LDA against the same structure relaxed again gives orthorhombic beryllium oxide (BeO) (Pnma) (compare: structure) a ΔE (LDA) relative to the lower-lying structure reported for this attempt of 56 meV atom⁻¹. LDA against the same structure relaxed again predicts that orthorhombic MnPd2 (Immm) (compare: structure) has a ΔE (LDA) relative to the lower-lying structure reported for this attempt of 26 meV atom⁻¹. LDA against the same structure relaxed again gives tetragonal aluminum arsenate (AlAsO4) (I4_1md) (compare: structure) a ΔE (LDA) relative to the lower-lying structure reported for this attempt of -90 meV atom⁻¹.